Simulation summary

MGGAC predicts that Ta5Zr2 (No. 139) has a DOS near E_F (about ±0.2 eV) of 1.282 states/eV per atom.

HSEsol gives Ag2Cu7 (Immm) a mean atomic volume of 12.8 Å^3/atom.

r²SCAN predicts that TiCa2O4 (No. 91) (+0.5% uniaxial strain along [001]) (remark: doubtful) has a hole effective mass (harmonic mean over directions) of 2.142 m_0.

rVV10 gives C8H5FN2O6 (No. 2) a G_H of 3.81 GPa, a Hill-averaged Young's modulus of 10.34 GPa and a ν_H of 0.356.

PET-OMat-S (machine-learned potential) gives Ir4MnNb5 (No. 123) a mean atomic volume of 15.9 Å^3/atom.

rev-vdW-DF2 gives CrSeS (No. 156) (on the lattice of VSeS) a magnetization M of 0.70 μB/atom.

r²SCAN predicts that CaFeTeO6 (P312) (spins up-up-down) has a magnetization M of 0.07 μB/atom.

HSE12s predicts that TiCo2Ga (Fm-3m) (remark: doubtful) has a calculated VBM–CBM gap of 0.00 eV.

GGA-PBEsol gives Al4Co3Pt (No. 123) (+0.75% uniaxial strain along [110]) a R(589 nm) of 47.46 %, a refractive index at a wavelength of 589 nm of 2.599, an imaginary refractive index (589 nm) of 2.615, a refractive index at a wavelength of 193 nm of 2.158 and an imaginary refractive index (193 nm) of 2.336.

MS2 gives HfAuB4 (P6/mmm) a ΔH_f of -0.09 eV/atom.

r²SCAN gives Rh2SrBa3O9 (No. 164) (at 6 GPa) a mean atomic volume of 14.7 Å^3/atom.

r²SCAN predicts that Hf8SiC3 (No. 166) has a ΔH_f of -0.59 eV/atom.